Calculated properties

[PBE0-D3(BJ) on r2SCAN+rVV10 geometries] amorphous SiO2 of low density, one He atom, at one cell's bottleneck, in a ring of 9 Si and 9 O atoms, centred 2.86 Å from the nearest atom of the undisturbed glass, closest contact He to O 2.88 Å (remark: not checked against measurements; the glass is a bond-switching model): activation energy for permeation, from the gas phase to the top of the easiest path through the glass = -0.02 eV, bottleneck energy of the easiest diffusion path through the glass, relative to the most stable site = 0.03 eV